DFT results

the study of adsorption in HSE06+D4 (starting from r2SCAN's structures) run on NiHfW3O12 [R-3], (01-12) surface, slab: large finished: E_ads of OH (HSE06+D4) = 1.36 eV
the study of adsorption in HSE06+D4 (starting from r2SCAN's structures) run on Mg2Zn [P-3], (0001) surface (remark: on one of two sides that nearly tie) finished: E_ads of OH (HSE06+D4) = -1.42 eV, HSE06-D4 adsorption energy of Cl relative to that of OH = -0.31 eV
the study of adsorption in HSE06+D4 (starting from r2SCAN's structures) run on KBiO3(0001) slab [R-3], slab: large finished: E_ads of OH (HSE06+D4) = 2.36 eV
the study of adsorption in HSE06+D4 (starting from r2SCAN's structures) run on CaNdAlO4 [Cmcm], (010) surface finished: E_ads of OH (HSE06+D4) = 1.39 eV
the study of adsorption in HSE06+D4 (starting from r2SCAN's structures) run on Nd2GeO5(100) slab [P21/c] finished: E_ads of OH (HSE06+D4) = 1.85 eV
the study of adsorption in HSE06+D4 (starting from r2SCAN's structures) run on ZnTa2O6(100) slab [P42/mnm], slab: large finished: E_ads of OH (HSE06+D4) = 1.76 eV
the study of adsorption in HSE06+D4 (starting from r2SCAN's structures) run on KAgSc2V4O14(010) slab [Pc], slab: large finished: E_ads of OH (HSE06+D4) = 1.39 eV
the study of adsorption in HSE06+D4 (starting from r2SCAN's structures) run on TlSmMo2O8(100) slab [P4/nnc] finished: E_ads of OH (HSE06+D4) = 2.22 eV
the study of adsorption in HSE06+D4 (starting from r2SCAN's structures) run on ilmenite NaBiO3 [R-3], (0001) surface, slab: large finished: E_ads of OH (HSE06+D4) = 2.38 eV
the study of adsorption in HSE06+D4 (starting from r2SCAN's structures) run on ZrPt2(001) slab [Pnma] finished: E_ads of OH (HSE06+D4) = -1.96 eV
the study of adsorption in HSE06+D4 (starting from r2SCAN's structures) run on Pb5O8 [C2/m], (100) surface, slab: large finished: E_ads of OH (HSE06+D4) = 2.31 eV
the study of adsorption in HSE06+D4 (starting from r2SCAN's structures) run on Pb5Ta4O15(0001) slab [P-3m1], slab: large finished: E_ads of OH (HSE06+D4) = 2.38 eV